[DFT-r2SCAN] triuranium disilicide (space group No. 127): highest magnetic moment on any atom = 2.13 Bohr magnetons, saturation magnetization = 0.00 T, abs(P(EF)) = 0.0 %, ferromagnetic stabilization energy relative to the lowest competing magnetic order = -21 meV per magnetic atom
[DFT-r2SCAN] ordered Cs0.5Rb0.5Te (space group No. 187): volumetric mass density = 3.82 g/cm^3, E_hull (compound itself excluded from the hull) = 32 meV atom⁻¹, cohesive energy Ec = 2.51 eV/atom
[DFT-r2SCAN] Na3GaP2 (space group I-42d): formation energy from the elements = -0.46 eV/atom
[r²SCAN0] B2BeH2O5 (space group No. 5): mean atomic volume = 10.5 Å^3/atom
[r²SCAN+U] Co3Fe2TiO8 (space group R-3m): computed direct band gap = 1.89 eV
[DFT-PBE] Mo4CoB3 (molybdenum cobalt boride) (space group No. 140): volumetric mass density = 8.91 g/cm^3, E_hull (compound itself excluded from the hull) = 39 meV atom⁻¹, cohesive energy Ec = 6.53 eV/atom, total DOS at the Fermi energy = 0.43 per eV per atom
[DFT-r2SCAN] MnCo2As (space group Cmcm): mean atomic volume = 12.8 Å^3/atom
[DFT-PBE] Ni2Ga3Sb2 (nickel gallium antimonide) (space group No. 166): computed band gap = 0.00 eV
[DFT-HSE06] KInO2 (potassium indium oxide) (space group No. 166): computed band gap = 3.73 eV
[r²SCAN+rVV10] TiTeI (space group C2/m): volumetric mass density = 5.54 g/cm^3, E_hull (compound itself excluded from the hull) = 3 meV atom⁻¹, cohesive energy Ec = 3.86 eV/atom, total DOS at the Fermi energy = 0.24 per eV per atom
[DFT-r2SCAN] PdCu2Au2 (space group I4/mmm): volumetric mass density = 14.28 g/cm^3, cohesive energy Ec = 3.84 eV/atom, total DOS at the Fermi energy = 0.27 per eV per atom
[r²SCAN+rVV10] BaNO2Ru (space group No. 63): net magnetic moment μ = 0.05 μ_B/atom
[DFT-r2SCAN] CaTh3O6 (calcium thorium oxide) (space group No. 166): volumetric mass density = 7.98 g/cm^3, cohesive energy Ec = 7.43 eV/atom
[vdW-DF3-opt2] α-hafnium nitride bromide: volumetric mass density = 7.18 g/cm^3, E_hull (compound itself excluded from the hull) = 29 meV atom⁻¹
[DFT-r2SCAN] PuMoH9 (space group P-6m2): formation energy from the elements = -0.16 eV/atom
[DFT-r2SCAN] CaMn3Si2 (calcium manganese silicide) (space group No. 191): mean atomic volume = 16.4 Å^3/atom
[DFT-r2SCAN] Cs2NaFe3O6 (cesium sodium iron oxide) (space group No. 5): computed band gap = 2.50 eV
[r²SCAN+rVV10] RbTlO2 (rubidium thallium oxide) (space group No. 166): shear modulus G = 32 GPa, E = 86 GPa
[DFT-r2SCAN] MgCoAl5 intermetallic (space group No. 123): net magnetic moment μ = 0.00 μ_B/atom
[DFT-r2SCAN] Ba8Ni intermetallic (space group No. 187): net magnetic moment μ = 0.00 μ_B/atom
[r²SCAN+D4] BrClHg (space group No. 62): formation energy from the elements = -0.69 eV/atom
[PBE0] Hf2O6Si (space group No. 121): mean atomic volume = 11.2 Å^3/atom
[DFT-r2SCAN] Li2Mn3CuP3 (lithium manganese copper phosphide) (space group No. 115): computed direct band gap = 0.81 eV
[r²SCAN+U] LiTiVO4 (space group Cmc21): formation energy from the elements = -2.83 eV/atom